[r2SCAN+SOC] CoFe5Si2 in P-4m2: magnetocrystalline anisotropy constant = -0.052 MJ/m³, MCA energy = -0.0048 meV per magnetic atom
[r2SCAN+rVV10] Sn (100) on a CaF2 (110) substrate: interfacial separation = 3.08 Å
[r²SCAN] amorphous Ti0.9Ga0.1O1.95 on 4H-SiC (remark: a learned potential made the glass): density ρ of the insulating film = 3.350 g cm⁻³, insulator ε_∞ = 4.350
[r2SCAN+rVV10] CLaY in C2/m: E above hull = 34 meV/atom, cohesive energy of the solid = 5.72 eV atom⁻¹, DOS at E_F = 0.61 per eV per atom, band-structure Sommerfeld coefficient γ_band = 4.35 mJ/(mol K²), crystallographic density D_x = 5.24 g cm⁻³
[r²SCAN] La6AuIn in I4/mmm: principal component of the electric field gradient at the gold site = -5.29 ×10²¹ V/m², Au quadrupolar asymmetry parameter η_Q = 0.00, modulus of the gold nuclear quadrupole coupling e²Qq/h = 70.0 MHz, highest-frequency Au NQR line = 35.0 MHz
[r2SCAN+SOC] Co2Ga4NiY in R-3m: orbital magnetic moment of yttrium with spins along [0.50 1 0.06] = -0.004 μ_B, orbital magnetic moment of cobalt with spins along [0.50 1 0.06] = 0.066 μ_B
[r²SCAN] AlCo2Zr2 in P4/mbm: T_N = 350 K, MFA critical temperature T_c = 683 K, Weiss temperature θ_W = 298 K
[r²SCAN] Pd2AuBi2 in C2/m, 197Au Mössbauer spectrum: Mössbauer quadrupole splitting of gold = 2.21 mm/s, principal component of the electric field gradient at the gold site = 18.5 ×10²¹ V/m², Au quadrupolar asymmetry parameter η_Q = 0.89
[r²SCAN] Au2Ca3Ge4Pd2 in Immm: modulus of the gold nuclear quadrupole coupling e²Qq/h = 461 MHz, highest-frequency Au NQR line = 234 MHz
[GW (G0W0 from r2SCAN)] BCu2InSe4 in I-4: calculated E_g^dir = 1.73 eV, calculated band gap including spin-orbit coupling = 1.67 eV, calculated minimum vertical band gap in the presence of SOC = 1.67 eV
[r2SCAN with HSE06 band edges] cubic double perovskite barium magnesium tungstate, Ba(Mg), growth conditions giving the lowest defect formation energy: formation energy in the +1 charge state with the Fermi level at the valence band maximum = 2.35 eV, formation energy in the 0 charge state with the Fermi level at the valence band maximum = 3.54 eV
[r2SCAN with HSE06 band edges] phenacite-type germanium nitride, Al(Ge), in equilibrium with the host's decomposition products (remark: further charges may be stable): midgap formation energy = 0.69 eV
[r2SCAN+rVV10] AuKTe3Zr in P21/m: principal component of the electric field gradient at the gold site = 5.50 ×10²¹ V/m², Au quadrupolar asymmetry parameter η_Q = 0.51
[r2SCAN+rVV10 with HSE06 band edges] trigonal PtSe2 (0001) on 4H SiC (0001)A (remark: this method failed a lab check: a barrier's change between two metals on one substrate): E_c − E_F at the interface = 1.76 eV, E_F − E_v at the interface = 1.38 eV
[r²SCAN] IrPSe in P21/c, Mössbauer signal from 193Ir nuclei: Mössbauer quadrupole splitting of iridium = 1.45 mm/s, principal component of the electric field gradient at the iridium site = 9.24 ×10²¹ V/m², Ir quadrupolar asymmetry parameter η_Q = 0.33
[r2SCAN+SOC] GaNi9Zn2 in P4/mmm: magnetocrystalline anisotropy constant = -0.081 MJ/m³, MCA energy = -0.0074 meV per magnetic atom
[r²SCAN] Au2BaGa in Pnma, Mössbauer signal from 197Au nuclei: Mössbauer quadrupole splitting of gold = -3.60 mm/s, principal component of the electric field gradient at the gold site = -31.5 ×10²¹ V/m², Au quadrupolar asymmetry parameter η_Q = 0.70
[r²SCAN] Ca2O7Rh2 in Fd-3m: Curie temperature = 215 K
[r²SCAN] GeRu4Zn2Zr in P4/mmm: spin wave stiffness D = 291 meV Å², exchange stiffness constant A_ex = 1.2 pJ/m
[r2SCAN+SOC] ScAl3C3 in P63/mmc (remark: The undoped crystal's own electrons and holes change the coefficient by 10 μV/K or more up to 10¹⁹ per cm³ at 600 K and up to 10²⁰ at 900 K, and the second set's often at heavier doping and lower temperature too. Those values, of which some even have their sign reversed, hang on the gap, and on giving electrons and holes the same relaxation time. r2SCAN usually makes a gap too narrow. HSE06 gives these bands a gap of 0.74 eV): S_undoped(300 K) = -15 μV/K, S_undoped(900 K) = -49 μV/K
[r²SCAN] melt-quenched amorphous B33Fe55Zr12 (remark: a learned potential made the glass; the density missed its lab check): E = 170.839 GPa, mean coordination by solid-angle shells = 11.475, mean bond length by solid-angle shells = 2.469 Å
[r²SCAN] CoK2O12Te3 in R-3m: avg. Bader charge (K) = 0.91 e, avg. Bader charge (Co) = 1.76 e, avg. Bader charge (Te) = 3.46 e, avg. Bader charge (O) = -1.16 e
[r2SCAN+rVV10] orthorhombic Mo2C (010)/rhombohedral Ga2O3 (10-11) interface (remark: this method failed a lab check: work of separation): work of separation per unit area = 2.69 J/m^2
[r2SCAN with HSE06 band edges] BiGaTeO6 in P312, Pb on Bi's site, in the growth that favours it most: formation energy in the +1 charge state with the Fermi level at the valence band maximum = 0.06 eV
[r²SCAN] VCoNiPt in Pmmm: principal component of the electric field gradient at the platinum site = 5.18 ×10²¹ V/m², Pt quadrupolar asymmetry parameter η_Q = 0.81
[r2SCAN+SOC] IrNi2Rh2 in R-3m: magnetocrystalline anisotropy constant = 0.24 MJ/m³, MCA energy = 0.048 meV per magnetic atom
[r2SCAN+SOC] Al2EuS2Se2 in Cccm: orbital contribution to the Eu magnetic moment with spins oriented along the a axis = -0.011 μ_B, m_orb(Eu) for M ∥ c = -0.006 μ_B
[r²SCAN] Au6Ba12Ca in Im-3: principal component of the electric field gradient at the gold site = 19.8 ×10²¹ V/m²
[r2SCAN+U] KNiP3O9 in R3: root-mean-square displacement of K along one axis at 0 K = 0.064 Å, root-mean-square displacement of Ni along one axis at 0 K = 0.040 Å, root-mean-square displacement of P along one axis at 0 K = 0.042 Å, root-mean-square displacement of O along one axis at 0 K = 0.059 Å
[r2SCAN+U] Ce6NbO12 in R-3: occupied Ce 4f band center relative to the Fermi level = -0.74 eV
[r2SCAN+rVV10 with HSE06 band edges] HgZn3Se4 in Pmn21, interstitial Zn (remark: further charges may be stable): (2+/1+) CTL above the VBM = 0.91 eV, (2+/1+) CTL below the CBM = 0.79 eV, (1+/0) CTL above the VBM = 0.95 eV, donor ionization energy (1+/0) = 0.75 eV
[r²SCAN] CuHgO4P in C2/m: principal component of the electric field gradient at the mercury site = -41.5 ×10²¹ V/m², Hg quadrupolar asymmetry parameter η_Q = 0.45